Crystal & Case & Theory & Remark & Result \\
\hline
underdense amorphous InGaZnO4 of density 4.75 g/cm³ & O atom (neighbours Zn at 1.92 Å (which has 4 O), In at 2.04 Å (4 O), In at 2.11 Å (5 O); 3.0 Å from the defect) at an O vacancy (charge 0; the missing O was bonded to 2 In and 1 Ga; nearest metals Ga at 1.6 Å, In at 1.8 Å, In at 2.4 Å, Ga at 3.4 Å and In at 3.6 Å) & r2SCAN with half a core hole & such values missed their lab check; a learned potential made the glass & O K-edge absorption onset shift relative to the same atom without the defect -0.39 eV; E_centroid(with defect) − E_centroid(without defect) for the same atom's O K-edge absorption -0.09 eV \\
free-standing (001) slab of polar orthorhombic (Pca21) ZrO2 with 6 cation layers & polar axis c, with 1 HCl taken up on each face per 27 Å² cell, faces named by its polarization as cut & r2SCAN+rVV10 & not checked against measurements; the film left that phase as it relaxed, and what it became depends on the search; sensitive to the arrangement of H & vacuum level difference between the polar faces (positive minus negative) 0.85 eV \\